formula; symmetry; system; functional; remark; result
Ta3CN2; No. 38; (010) surface plane, 9.0 Å thick; DFT-r2SCAN; -; electronic DOS in a window of about ±0.2 eV centered on the Fermi energy 0.461 states/eV per atom
Ge3SiO8; No. 10; -; DFT-r2SCAN; -; "a-axis lattice constant 4.354 Å; b-axis lattice constant 2.827 Å; unit-cell parameter c 8.726 Å; ρ 5.783 g/cm^3; mean nearest-neighbour (NN) spacing 1.835 Å; β angle of the conventional unit cell 90.36 °"
1T-CrTe2; P-3m1; sheet, 5 layers; vdW-DF-C09; -; work function φ 5.16 eV
HgSn3; P63/mmc; (0001) surface, 11.0 Å film; DFT-r2SCAN; doubtful; electronic DOS in a window of about ±0.2 eV centered on the Fermi energy 0.435 states/eV per atom